Computed values

When SiMe3Cl adsorbed on bare TiN(111), ending in Ti (coverage 1.08 per nm², intact) is calculated with vdW-DF2 (remark: the same calculation in r2SCAN+rVV10 missed its lab check; at best metastable, as a reacted form is lower in r2SCAN+rVV10), the adsorption energy E_ads (negative = exothermic) is -0.60 eV.
We ran r2SCAN meta-GGA on wurtzite-structure AlN with 27.1% of its cation sites occupied by Sc ((0001) layer biaxially strained by 0%, one Al₃₅Sc₁₃N₄₈ quasirandom cell, no configurational averaging) (remark: not checked against measurements) and found that its static dielectric constant in the c-plane, strain-clamped is 9.17 and its c-axis static dielectric constant, strain-clamped is 12.07.
When gaseous CuCl2⁻ (singlet, anion of: copper dichloride) is calculated with ωB97X-D3(BJ), the harmonic normal-mode frequency no. 1 of 4 counted from the lowest is 107 1/cm, the harmonic normal-mode frequency no. 2 of 4 counted from the lowest is 107 1/cm, the harmonic normal-mode frequency no. 3 of 4 counted from the lowest is 285 1/cm and the harmonic normal-mode frequency no. 4 of 4 counted from the lowest is 392 1/cm.
We ran HSE06 hybrid DFT on Sn on Ga's site with added H near the interface of amorphous HfO2 on amorphous InGaZnO4 (6.2 Å into the amorphous InGaZnO4 from interface 1) (remark: one site in one model; not checked against measurements) and found that its hydrogen binding energy with respect to interstitial H 5.8 Å into amorphous InGaZnO₄ (positive = bound), Fermi level at the valence-band maximum of amorphous InGaZnO₄ is -0.52 eV, its E_bind (> 0 if bound) relative to interstitial H 5.8 Å into amorphous InGaZnO₄, EF at mid-gap (a-InGaZnO₄) is -0.52 eV and its hydrogen binding energy with respect to interstitial H 5.8 Å into amorphous InGaZnO₄ (positive = bound), Fermi level at the conduction-band minimum of amorphous InGaZnO₄ is -0.52 eV.
We ran scalar-relativistic CCSD(T) on the isolated neutral Cr–Se diatomic system (lowest-energy electronic solution found, vs. two non-interacting atoms) (remark: not checked against measurements) and found that its interaction energy ΔE_int at 0.4 Å is 2662.2 eV, its interaction energy ΔE_int at 0.45 Å is 1851.1 eV, its interaction energy ΔE_int at 0.5 Å is 1328.2 eV, its interaction energy ΔE_int at 0.6 Å is 745.9 eV, its interaction energy ΔE_int at 0.7 Å is 453.3 eV and its interaction energy ΔE_int at 0.8 Å is 282.1 eV.
We ran PBEsol ΔSCF on r2SCAN+rVV10 geometries on a Hf atom (bonded to 4 Cl, and to 2 O of the surface) of intact adsorbed HfCl4 on SiO₂ (amorphous, Si-CH₃ coverage 4.1 nm⁻²) (θ = 0.69 nm⁻²) (remark: not checked against measurements; one small patch, and a learned potential made the glass; at best metastable, as a reacted form is lower; less sure for a transition metal in a compound) and found that its ΔBE(Hf 4f7/2) vs. gas-phase HfCl₄ (reference Hf bonded to 4 Cl) is -2.12 eV.
We ran LAK on r2SCAN geometries on an O atom (neighbours Ga at 1.86 Å (which has 3 O), Ga at 1.92 Å (4 O), In at 2.19 Å (5 O); H at 2.24 Å; 1.88 Å from the defect) at an O vacancy holding one H (charge 0; as H on metal; the missing O was bonded to 3 Ga; nearest metals Ga at 1.9 Å, Ga at 1.9 Å, Ga at 2.5 Å, Ga at 3.3 Å and Ga at 3.3 Å) in amorphous In-Ga-Zn oxide (In:Ga:Zn = 1:3:2) (remark: not checked against measurements; a learned potential made the glass; this form is never the stable one in HSE06) and found that its A_iso(¹⁷O) is -76.2 MHz, its smallest-magnitude principal value of the ¹⁷O hyperfine tensor is -65.0 MHz, its ¹⁷O HFC tensor principal value of intermediate magnitude is -65.3 MHz and its largest-magnitude principal component of the oxygen-17 hyperfine interaction is -98.4 MHz.
We ran r2SCAN+rVV10 on a C atom (in C6H13S; bonded to 2 H and 2 C; C-C 1.52 to 1.53 Å) of reacted HexSH (split into C6H13S (on Mo) and H (on Mo)) on Mo(110), with half a layer of O in threefold hollows (2×1) (coverage 0.89 per nm²) (remark: other products may be lower) and found that its distance from C to its nearest bonded H neighbour is 1.09 Å, its length of the longest carbon–hydrogen bond is 1.10 Å and its z − z(top heavy atom of the adsorbate-free surface) is 3.3 Å.